Q: What does r2SCAN give for substitutional chlorine on the oxygen site (Cl<sub>O</sub>) (next to 2 Cd and 2 Zn) in MgCdZnO<sub>3</sub> [No. 115] (1 in 24)?
A: The lattice constant a is 3.360 Å, the lattice constant c is 14.35 Å, the mean distance from the doped site to its 4 nearest neighbours is 2.474 Å and the change in volume per atom is 2.641 %.

Q: What does HSE06 give for Li substituting for Ti in B11 TiAu [P4/nmm] (1 in 16)?
A: The density of states within about 0.4 eV of the Fermi level is 0.481 states/eV per atom.

Q: What does HSE06 give for a neutral missing tellurium atom (v<sub>Te</sub>) in CsBiSTe [No. 160] (28-atom cell, from the pure elements) (remark: doubtful: it includes the strain energy of another functional's geometry)?
A: The formation energy is 1.7 eV.

Q: What does r2SCAN+SOC give for the ScZrRuIn (110) surface [No. 99] (6.8 Å film)?
A: The work function is 4.1 eV.

Task: estimate the WC result for a (010)-oriented film of CuInS<sub>2</sub> (copper indium sulfide) (about 8 Å thick (on the ordered crystal's own axes), with Te for the outermost S).
Answer: theoretical smallest direct gap 1.104 eV

Task: estimate the SOGGA result for Au2ZnAl2 [Pmmn] (remark: doubtful: it includes the strain energy of another functional's geometry).
Answer: formation energy -0.3 eV/atom

Q: What does PBEsol give for Mn<sub>2</sub>CrCGe [No. 140] (remark: doubtful)?
A: The density of states within about 0.2 eV of the Fermi level is 0.816 states/eV per atom, the spin polarisation near the Fermi level is -39.02 %, the shear modulus (Hill average) is 113.9 GPa, the Young's modulus (Hill average) is 292.8 GPa, the elastic constant C11 is 430.7 GPa and the elastic constant C12 is 136.4 GPa.

Q: What does HSE06 give for substitutional antimony on the molybdenum site (Sb<sub>Mo</sub>) in BaMoO<sub>3</sub> [No. 194] (1 in 8) (remark: doubtful: it includes the strain energy of another functional's geometry)?
A: The substitution energy is 3.3 eV.

Task: estimate the HSE06 result for the Ca<sub>5</sub>Mg<sub>4</sub>Al (101) surface [No. 123] (7.6 Å film).
Answer: work function 2.9 eV

Q: What does HSE06 give for the BaYPt<sub>2</sub> (110) surface [No. 123] (10.1 Å film)?
A: The work function is 2.4 eV.

Task: estimate the r2SCAN result for a neutral missing hafnium atom (v<sub>Hf</sub>) in zircon-type hafnium silicate (36-atom cell).
Answer: mean outward shift of the defect site's first shell of neighbours 0.135 Å and largest shift of a host atom 0.169 Å

Q: What does vdW-DF-cx give for Sc substituting for Pb in K2PbO3 [Cmc21] (1 in 6)?
A: The net spin moment of the cell is 0.998 μB and the largest spin moment on one atom is 0.611 μB.

Task: estimate the PBEsol+DMFT result for Fe<sub>11</sub>Si<sub>5</sub> [No. 221].
Answer: largest lasting moment of a d shell in the paramagnet 2.349 μB and largest instantaneous moment of a d shell 2.610 μB

Q: What does PBEsol give for the (100) surface of TaVO5 [P4/n] (6.8 Å film)?
A: The ionization potential is 7.5 eV.

Q: What does r2SCAN+D3(BJ) give for a neutral missing bromine atom (v<sub>Br</sub>) in tetragonal bismuth oxybromide [No. 129] (24-atom cell, from the pure elements)?
A: The formation energy is 3.5 eV.

Q: What does HISS give for PtZn<sub>4</sub>Ag<sub>4</sub> [No. 8]?
A: The volume is 16 Å³/atom.

Q: What does PBEsol give for the (001) surface of alpha-AgVO3 [C2/c] (7.9 Å film)?
A: The ionization potential is 7.0 eV.

Q: What does BEEF-vdW give for the Pd<sub>5</sub>Ni (110) surface [No. 123] (3.8 Å film)?
A: The largest spin moment on one atom is 0.962 μB.

Q: What does r2SCAN give for rock-salt zirconium carbide?
A: The density of states within about 0.4 eV of the Fermi level is 0.144 states/eV per atom.

Q: What does PBEsol give for a neutral missing hafnium atom (v<sub>Hf</sub>) in HfPt<sub>7</sub> [No. 12] (32-atom cell, Pt-rich)?
A: The formation energy is 0.7 eV.

Task: estimate the PBEsol result for SrSnS<sub>2</sub> [No. 31].
Answer: electron effective mass 0.23 m_e

Task: estimate the MACE-MPA-0 (machine-learned potential) result for MgCeSn2 [I-42m].
Answer: elastic constant C44 34.43 GPa, Poisson's ratio (Hill average) 0.283, longitudinal speed of sound in a polycrystal 3.713 km/s, transverse speed of sound in a polycrystal 2.044 km/s and elastic Debye temperature 227.7 K

Q: What does LDA give for substitutional tantalum on the bismuth site (Ta<sub>Bi</sub>) in skippenite (Bi<sub>2</sub>Se<sub>2</sub>Te) [No. 166] (1 in 14) (remark: doubtful: it includes the strain energy of another functional's geometry)?
A: The substitution energy is 0.9 eV.

Task: estimate the r2SCAN+D3(BJ) result for Se substituting for Br (4-fold site) in RbCu2Br3 [Cmcm] (1 in 12).
Answer: substitution energy 0.7 eV